a-SiO₂ with a surface OH coverage of 4.1 per nm², reaction O-H* + HfCl4 → O-HfCl3* + HCl at a full inhibitor layer of trimethoxy(propyl)silane (bound by Si(nPr)(OMe)3 + H* → SiC5H13O2* + CH4O; 2.8 per nm²), at a gas pressure of 10 Pa, in a 1.45 nm² simulation cell
functional: transition-state theory on r2SCAN+rVV10
remark: not checked against measurements; an unconfirmed saddle; one patch of a glass that a learned potential made; the slab has a lower form; with estimated vibrations
Arrhenius activation energy of the reaction from the adsorbed state (250 °C): 1.01 eV
log10 of the prefactor of the reaction from the adsorbed state in s⁻¹ (250 °C): 13.1
log10 of the rate constant of the reaction from the adsorbed state in s⁻¹ (250 °C): 3.4
log10 of the reverse rate constant in s⁻¹ (250 °C): 10.0
log10 of the reaction probability per collision (250 °C): -6.5

amorphous Al2O3 with 7.2 OH per nm², reaction [CH3S]* + MoCl5 → Cl* + [CH3S]MoCl4 at a full inhibitor layer of methanethiol (bound by MeSH + OH* → CH3S* + H2O; 4.5 per nm²), less one molecule per cell,, 1.11 nm² cell, gas at 10 Pa
functional: transition-state theory on r2SCAN+rVV10
remark: not checked against measurements; an unconfirmed saddle; one patch of a glass that a learned potential made; the slab has a lower form; with estimated vibrations
Arrhenius activation energy of the reaction from the adsorbed state (400 °C): 0.45 eV
log10 of the prefactor of the reaction from the adsorbed state in s⁻¹ (400 °C): 13.2
log10 of the rate constant of the reaction from the adsorbed state in s⁻¹ (400 °C): 9.9
log10 of the reverse rate constant in s⁻¹ (400 °C): 9.4
log10 of the reaction probability per collision (400 °C): 0.0

clean Cu(111), reaction RuO4 → RuO3* + O* at a full inhibitor layer of ethanethiol (bound by EtSH → C2H5S* + ½ H2; 6.1 per nm²), less one molecule per cell,, at a gas pressure of 10 Pa, in a 1.48 nm² simulation cell
functional: transition-state theory on r2SCAN+rVV10
remark: not checked against measurements; from a constrained structure, not a true saddle; with estimated vibrations
Arrhenius activation energy of the reaction from the adsorbed state (250 °C): 0.59 eV
log10 of the prefactor of the reaction from the adsorbed state in s⁻¹ (250 °C): 13.2
log10 of the rate constant of the reaction from the adsorbed state in s⁻¹ (250 °C): 7.5
log10 of the reverse rate constant in s⁻¹ (250 °C): 12.2
log10 of the forward rate per site in s⁻¹, ignoring the reverse reaction (250 °C): 4.3

a-TiO₂ with a surface OH coverage of 4.1 per nm², reaction C6H11O* + H2 → C6H12O + H* at a full inhibitor layer of 3-hexyne (bound by hexyne + H* → C6H11*; 2.7 per nm²), at a gas pressure of 10 Pa, in a 1.46 nm² simulation cell
functional: transition-state theory on rev-vdW-DF2//r2SCAN+rVV10
remark: r2SCAN+rVV10 missed its lab check on layers' densities and losses; one patch of a glass that a learned potential made
Arrhenius activation energy of the reaction from the adsorbed state (250 °C): 1.55 eV
log10 of the rate constant of the reaction from the adsorbed state in s⁻¹ (250 °C): -4.9
log10 of the reverse rate constant in s⁻¹ (250 °C): 11.6
Arrhenius activation energy of desorption of the gaseous product (250 °C): 0.69 eV
log10 of the rate constant of desorption of the gaseous product in s⁻¹ (250 °C): 11.5
log10 of the reaction probability per collision (250 °C): -18.2

a-HfO₂ with a surface OH coverage of 6.7 per nm², reaction O-H* + Ru(EtCp)(NC4H4) → O-Ru(EtCp)* + pyrrole (Ru(EtCp)(NC4H4) = (ethylcyclopentadienyl)(pyrrolyl)ruthenium), at a gas pressure of 10 Pa, in a 1.19 nm² simulation cell
functional: transition-state theory on r2SCAN+rVV10
remark: this method missed its lab check on sticking probabilities; one patch of a glass that a learned potential made
Arrhenius activation energy of the reaction from the adsorbed state (250 °C): 1.69 eV
log10 of the prefactor of the reaction from the adsorbed state in s⁻¹ (250 °C): 12.4
log10 of the rate constant of the reaction from the adsorbed state in s⁻¹ (250 °C): -3.9
log10 of the reverse rate constant in s⁻¹ (250 °C): 12.3
log10 of the reaction probability per collision (250 °C): -6.3

hydroxylated monoclinic ZrO2(-111), with 4.5 bridging OH per nm², carrying the product of O-H* + RuO4 → O-RuO3(OH)*, reaction RuO3(OH)* + H2 → (RuO3(OH)·H2)* (with its H-H bond parted), at a gas pressure of 10 Pa, in a 1.33 nm² simulation cell
functional: transition-state theory on rev-vdW-DF2//r2SCAN+rVV10
remark: not checked against measurements
Arrhenius activation energy of the reaction from the adsorbed state (250 °C): 0.10 eV
log10 of the rate constant of the reaction from the adsorbed state in s⁻¹ (250 °C): 10.3
log10 of the reverse rate constant in s⁻¹ (250 °C): -12.9
log10 of the reaction probability per collision (250 °C): -3.4

amorphous Si3N4 with 4.3 NH2 and 4.3 NH per nm², reaction Mo(CO)6 → Mo(CO)5* + CO at a full inhibitor layer of butylamine (bound by BuNH2 → C4H11N*; 1.7 per nm²), 1.16 nm² cell, gas at 10 Pa
functional: transition-state theory on rev-vdW-DF2//r2SCAN+rVV10
remark: not checked against measurements; its edge-sharing tetrahedra may be unusually reactive; one patch of a glass that a learned potential made; the reference layer relaxed to a lower form; the slab has a lower form; with estimated vibrations
Arrhenius activation energy of the reaction from the adsorbed state (250 °C): 1.05 eV
log10 of the rate constant of the reaction from the adsorbed state in s⁻¹ (250 °C): 2.4
log10 of the reverse rate constant in s⁻¹ (250 °C): 5.5
log10 of the reaction probability per collision (250 °C): -10.6

clean TiN (100) facet, reaction Ru(EtCp)(dmpd) → Ru(dmpd)* + EtCp* (Ru(EtCp)(dmpd) = (2,4-dimethylpentadienyl)(ethylcyclopentadienyl)ruthenium) at a full inhibitor layer of trimethoxy(propyl)silane (bound by Si(nPr)(OMe)3 → SiC5H13O2* + CH3O*; 1.7 per nm²), at a gas pressure of 10 Pa, in a 1.78 nm² simulation cell
functional: transition-state theory on rev-vdW-DF2//r2SCAN+rVV10
remark: not checked against measurements; from a constrained structure, not a true saddle; its electronic state is in doubt; with estimated vibrations
Arrhenius activation energy of the reaction from the adsorbed state (250 °C): 3.39 eV
log10 of the rate constant of the reaction from the adsorbed state in s⁻¹ (250 °C): -18.8
log10 of the forward rate per site in s⁻¹, ignoring the reverse reaction (250 °C): -29.3

clean Ru(0001), reaction SiMe3(NHSiMe3) → C6H18NSi2* + H* (by C-H scission; SiMe3(NHSiMe3) = hexamethyldisilazane), at a gas pressure of 10 Pa, in a 1.01 nm² simulation cell
functional: transition-state theory on rev-vdW-DF2//r2SCAN+rVV10
remark: this method missed its lab check on sticking probabilities; with estimated vibrations
Arrhenius activation energy of the reaction from the adsorbed state (250 °C): 0.28 eV
log10 of the rate constant of the reaction from the adsorbed state in s⁻¹ (250 °C): 7.9
log10 of the reverse rate constant in s⁻¹ (250 °C): 0.3
log10 of the reaction probability per collision (250 °C): -2.6

bare NiSi(010), in the setting Pnma, whose b is the shortest axis, reaction Ru(tmm)(CO)3 → Ru(tmm)(CO)2* + CO* (with further changes of bonds; Ru(tmm)(CO)3 = tricarbonyl(trimethylenemethane)ruthenium), 1.13 nm² cell, gas at 10 Pa
functional: transition-state theory on r2SCAN+rVV10
remark: this method missed its lab check on sticking probabilities; a lower, reacted state exists; the adsorbed molecule has a nearly broken bond; the slab has a lower form
Arrhenius activation energy of the reaction from the adsorbed state (250 °C): 0.49 eV
log10 of the prefactor of the reaction from the adsorbed state in s⁻¹ (250 °C): 12.9
log10 of the rate constant of the reaction from the adsorbed state in s⁻¹ (250 °C): 8.1
log10 of the forward rate per site in s⁻¹, ignoring the reverse reaction (250 °C): 4.2

Si(100)-(2×1), with one OH and one H on each dimer, and every OH on the same side of the row, reaction O-H* + MoO2Cl2 → O-MoO2Cl* + HCl, 1.18 nm² cell, gas at 10 Pa
functional: transition-state theory on r2SCAN+rVV10
remark: this method missed its lab check on sticking probabilities
Arrhenius activation energy of the reaction from the adsorbed state (250 °C): 0.57 eV
log10 of the prefactor of the reaction from the adsorbed state in s⁻¹ (250 °C): 12.9
log10 of the rate constant of the reaction from the adsorbed state in s⁻¹ (250 °C): 7.3
log10 of the reverse rate constant in s⁻¹ (250 °C): 10.9
log10 of the reaction probability per collision (250 °C): -2.6

amorphous Ta2O5 with 4.7 OH per nm², reaction [C4H9O3P]H* + HfCl4 → [C4H9O3P]HfCl3* + HCl at a full inhibitor layer of butylphosphonic acid (bound by BuPO3H2 + OH* → PC4H10O3* + H2O; 4.7 per nm²), 1.27 nm² cell, gas at 10 Pa
functional: transition-state theory on rev-vdW-DF2//r2SCAN+rVV10
remark: not checked against measurements; one patch of a glass that a learned potential made; the slab has a lower form; with estimated vibrations
Arrhenius activation energy of the reaction from the adsorbed state (250 °C): 1.03 eV
log10 of the rate constant of the reaction from the adsorbed state in s⁻¹ (250 °C): 1.5
log10 of the reaction probability per collision (250 °C): -11.9